Calculated properties

Q: What does r2SCAN on r2SCAN+rVV10 geometries give for an Al atom (bonded to 3 C, and to O of the surface) of intact adsorbed AlMe3 on α-quartz SiO2(10-10) with 7.6 vicinal silanols per nm² (coverage 0.76 per nm²)?
A: The initial-state Bader charge of Al (no core hole) is 2.32 e, the QTAIM charge of Al in the presence of the core hole, including the hole's charge is 2.43 e and the Bader electron gain ΔN of the adsorbate in response to core ionization (overestimates the transferred charge) is 0.12.

Q: What does r2SCAN on r2SCAN+rVV10 geometries give for a surface Al atom (bonded to 5 O, and to O of the adsorbate; 0.2 Å below the adsorbate-free surface's top heavy atom; Al-O 1.78 to 2.03 Å, Al-adsorbate O 1.81 Å) beside reacted acetylacetone (enol) (split into C5H7O2 (on Al) and H (on O)) on bare α-Al2O3(1-102) (coverage 0.82 per nm²) (remark: other products may be lower)?
A: The initial-state Bader charge of Al (no core hole) is 2.52 e and the QTAIM charge of Al in the presence of the core hole, including the hole's charge is 2.99 e.

Q: What does r2SCAN on r2SCAN+rVV10 geometries give for a surface Al atom (bonded to 3 N; 2.1 Å below the adsorbate-free surface's top heavy atom) beside intact adsorbed AlMe3 on (0001) surface of AlN with three fluorine atoms for every four outermost aluminum atoms (adsorption density 1.00 nm⁻²) (remark: the slab has an unscreened polarization field; a bond of the surface opens)?
A: The initial-state Bader charge of Al (no core hole) is 2.38 e and the QTAIM charge of Al in the presence of the core hole, including the hole's charge is 2.59 e.

Q: What does r2SCAN on r2SCAN+rVV10 geometries give for an Al atom (in C2H6Al; bonded to 2 C, and to 2 O of the surface) of the adsorbed product of the step O-H* + AlMe3 → O-AlMe2* + CH4 on hydroxylated rutile SnO₂(110) (OH_t 4.7 nm⁻², OH_br 4.7 nm⁻²) (adsorption density 0.78 nm⁻²) (remark: the product may have lower forms)?
A: The initial-state Bader charge of Al (no core hole) is 2.36 e, the QTAIM charge of Al in the presence of the core hole, including the hole's charge is 2.55 e and the Bader electron gain ΔN of the adsorbate in response to core ionization (overestimates the transferred charge) is 0.27.

Task: estimate the r2SCAN on r2SCAN+rVV10 geometries result for an Al atom (in a molecule with no bond to the surface; bonded to O and 2 C) of intact adsorbed AlMe2(OiPr) on Ru(0001), with a full layer of H in fcc hollows (coverage 0.99 per nm²) (remark: at best metastable, as a reacted form is lower; a charge-transfer final state, so the main line may lie higher).
Answer: QTAIM charge of Al in the presence of the core hole, including the hole's charge 2.29 e and Bader electron gain ΔN of the adsorbate in response to core ionization (overestimates the transferred charge) 0.46

Task: estimate the r2SCAN on r2SCAN+rVV10 geometries result for a surface Al atom (bonded to 6 Al, and to Cl of the adsorbate; 0.3 Å above the adsorbate-free surface's top heavy atom; one of 4 alike) beside intact adsorbed MoCl5 on adsorbate-free Al(111) (adsorption density 0.91 nm⁻²) (remark: may be in another magnetic state).
Answer: initial-state Bader charge of Al (no core hole) 0.61 e and QTAIM charge of Al in the presence of the core hole, including the hole's charge -0.60 e

Q: What does r2SCAN meta-GGA give for Al on Ga's site next to Zn on Ga's site in wurtzite GaN (space group P63mc) (charge -1, atom: Al with 4 N at 1.85 to 1.91 Å, part of the defect)?
A: The ground-state partial charge on aluminum from Bader analysis is 2.41 e.

Task: estimate the r2SCAN on r2SCAN+rVV10 geometries result for an Al atom (bonded to 3 C, and to Ge of the surface) of intact adsorbed AlEt3 on clean Ge(100)-p(2×2) surface with asymmetric dimers (adsorption density 0.78 nm⁻²) (remark: at best metastable, as a reacted form is lower).
Answer: initial-state Bader charge of Al (no core hole) 2.21 e, QTAIM charge of Al in the presence of the core hole, including the hole's charge 1.97 e and Bader electron gain ΔN of the adsorbate in response to core ionization (overestimates the transferred charge) 0.57